TlErTe₂ (space group R3̄m, #166), temperature: 600, carriers: holes, doping: 19 by AMSET in r2SCAN with spin-orbit coupling => Seebeck coefficient with 10¹⁹ holes per cm³ at 600 K by AMSET 193 μV/K
LuRhPdGe2 (space group I-4m2) by DFT-PBEsol => mean linear thermal expansion at 300 K in the full quasi-harmonic approximation by PBEsol 13.8 10⁻⁶/K, share of the other modes' expansion at 300 K that stiffening modes cancel, by PBEsol 1 %